vdW-DF2 gives acetylacetone (enol) adsorbed on bare Ru(0001) (coverage 0.99 per nm², intact) a d_min(C_ads-Ru_surf) of 2.23 Å.